Formula, Case, Method, Remark, Result
gas-phase reaction SiF3(OMe) → SiF3 + OMe, -, ωB97M-V//PBE0-D3(BJ), not checked against measurements, BDE at 298 K 522.2 kJ/mol; Gibbs free energy of reaction at 298 K and 1 bar 473 kJ/mol; Gibbs free energy of reaction at 500 K and 1 bar 438 kJ/mol; Gibbs free energy of reaction at 700 K and 1 bar 403 kJ/mol
gas-phase reaction InMe3(NH2Me) → InMe3 + MeNH2, -, r²SCAN-D4//PBE0-D3(BJ), this method missed its lab check, BDE at 298 K 72.7 kJ/mol
gas-phase reaction GaMe2Br → GaMe2 + Br, -, ωB97M(2)//PBE0-D3(BJ), not checked against measurements, BDE at 298 K 402.5 kJ/mol
gas-phase reaction SeBr2 → SeBr + Br, -, CCSD(T)//PBE0-D3(BJ), -, BDE at 298 K 190.0 kJ/mol
the gas-phase reaction BH2(SiMe3) → BH2 + SiMe3, -, PBE0-D3(BJ), not checked against measurements, "BDE at 298 K 350.7 kJ/mol; ΔS(298 K, 1 bar) for the reaction 147 J/(mol K)"
gas-phase reaction AlPhCl2 → AlCl2 + Ph, -, r²SCAN-D4//PBE0-D3(BJ), not checked against measurements, BDE at 298 K 361.8 kJ/mol
gas-phase reaction GeCl3(OSiH3) → GeCl2(OSiH3) + Cl, -, r²SCAN-D4//PBE0-D3(BJ), -, BDE at 298 K 369.5 kJ/mol
gas-phase reaction BF2Cl → BF2 + Cl, -, r²SCAN-D4//PBE0-D3(BJ), not checked against measurements, BDE at 298 K 499.5 kJ/mol
gas-phase reaction AsMe2Et → AsMe2 + Et, -, PBE0-D3(BJ), -, "BDE at 298 K 251.9 kJ/mol; ΔS(298 K, 1 bar) for the reaction 185 J/(mol K)"
gas-phase reaction B(NCO)3 → B(NCO)2 + NCO, -, CCSD(T)//PBE0-D3(BJ), not checked against measurements, BDE at 298 K 548.1 kJ/mol
the gas-phase reaction Ti(MeCp)(OEt)3 → Ti(MeCp)(OEt)2 + OEt, -, PBE0-D3(BJ), not checked against measurements, "BDE at 298 K 336.5 kJ/mol; ΔS(298 K, 1 bar) for the reaction 208 J/(mol K)"
gas-phase reaction Zn(OiPr)2 → Zn(OiPr) + OiPr, -, ωB97M-V//PBE0-D3(BJ), not checked against measurements, BDE at 298 K 355.6 kJ/mol; Gibbs free energy of reaction at 298 K and 1 bar 301 kJ/mol; Gibbs free energy of reaction at 500 K and 1 bar 260 kJ/mol; Gibbs free energy of reaction at 700 K and 1 bar 220 kJ/mol
gas-phase reaction SnEt3 → SnEt2 + Et, -, r²SCAN-D4//PBE0-D3(BJ), -, BDE at 298 K 145.9 kJ/mol
gas-phase reaction SiH(OMe)3 → SiH(OMe)2 + OMe, -, CCSD(T)//PBE0-D3(BJ), not checked against measurements, BDE at 298 K 514.8 kJ/mol
the gas-phase reaction BH2(OSiMe3) → BH2 + OSiMe3, -, ωB97M-V//PBE0-D3(BJ), not checked against measurements, BDE at 298 K 641.0 kJ/mol; Gibbs free energy of reaction at 298 K and 1 bar 593 kJ/mol; Gibbs free energy of reaction at 500 K and 1 bar 558 kJ/mol; Gibbs free energy of reaction at 700 K and 1 bar 524 kJ/mol
gas-phase reaction AlBr3 → AlBr2 + Br, -, PBE0-D3(BJ), not checked against measurements, "BDE at 298 K 395.5 kJ/mol; ΔS(298 K, 1 bar) for the reaction 142 J/(mol K)"
gas-phase reaction TaF4(NCO) → TaF4 + NCO, -, PBE0-D3(BJ), not checked against measurements, "BDE at 298 K 435.4 kJ/mol; ΔS(298 K, 1 bar) for the reaction 166 J/(mol K)"
gas-phase reaction IrCp(CO)(PH3) → IrCp(CO) + PH3, -, r²SCAN-D4//PBE0-D3(BJ), not checked against measurements; a ground state's spin is unsure, BDE at 298 K 238.0 kJ/mol
the gas-phase reaction SeH(hmds) → SeH + hmds, hmds: bis(trimethylsilyl)amido, CCSD(T)//PBE0-D3(BJ), not checked against measurements, BDE at 298 K 256.2 kJ/mol
gas-phase reaction BMe3(OH2) → BMe3 + H2O, -, CCSD(T)//PBE0-D3(BJ), -, BDE at 298 K 8.8 kJ/mol
the gas-phase reaction Mo(SiH3)F5 → MoF5 + SiH3, -, r²SCAN-D4//PBE0-D3(BJ), not checked against measurements, BDE at 298 K 105.8 kJ/mol
gas-phase reaction PH2Cl → PH2 + Cl, -, ωB97M(2)//PBE0-D3(BJ), -, BDE at 298 K 326.3 kJ/mol
gas-phase reaction ZnEt2(NCMe) → ZnEt2 + MeCN, NCMe: acetonitrile, ωB97M(2)//PBE0-D3(BJ), not checked against measurements; a ligand is only loosely held, BDE at 298 K 19.2 kJ/mol
gas-phase reaction SnCl2(SMe2) → SnCl2 + Me2S, -, r²SCAN-D4//PBE0-D3(BJ), not checked against measurements, BDE at 298 K 87.3 kJ/mol
gas-phase reaction Sc(NCO)3 → Sc(NCO)2 + NCO, -, ωB97M(2)//PBE0-D3(BJ), not checked against measurements, BDE at 298 K 510.2 kJ/mol
gas-phase reaction P(OMe)3 → P(OMe)2 + OMe, -, ωB97M-V//PBE0-D3(BJ), not checked against measurements, BDE at 298 K 385.1 kJ/mol; Gibbs free energy of reaction at 298 K and 1 bar 332 kJ/mol; Gibbs free energy of reaction at 500 K and 1 bar 295 kJ/mol; Gibbs free energy of reaction at 700 K and 1 bar 259 kJ/mol
gas-phase reaction SbCl3(NCMe) → SbCl3 + MeCN, NCMe: acetonitrile, r²SCAN-D4//PBE0-D3(BJ), not checked against measurements; a ligand is only loosely held, BDE at 298 K 28.8 kJ/mol
gas-phase reaction Ge(CH2SiMe3)Cl3 → GeCl3 + CH2SiMe3, -, CCSD(T)//PBE0-D3(BJ), -, BDE at 298 K 343.7 kJ/mol
gas-phase reaction Y(EtCp)3 → Y(EtCp)2 + EtCp, -, r²SCAN-D4//PBE0-D3(BJ), not checked against measurements, BDE at 298 K 371.6 kJ/mol
gas-phase reaction MgCp(SH) → MgCp + SH, -, ωB97M-V//PBE0-D3(BJ), not checked against measurements, BDE at 298 K 365.4 kJ/mol; Gibbs free energy of reaction at 298 K and 1 bar 331 kJ/mol; Gibbs free energy of reaction at 500 K and 1 bar 306 kJ/mol; Gibbs free energy of reaction at 700 K and 1 bar 280 kJ/mol
the gas-phase reaction GeF3Cl → GeF2Cl + F, -, PBE0-D3(BJ), -, "BDE at 298 K 493.5 kJ/mol; ΔS(298 K, 1 bar) for the reaction 154 J/(mol K)"
gas-phase reaction Cu(acac)(NCMe) → Cu(acac) + MeCN, "NCMe: acetonitrile, acac: acetylacetonato", r²SCAN-D4//PBE0-D3(BJ), this method missed its lab check, BDE at 298 K 144.1 kJ/mol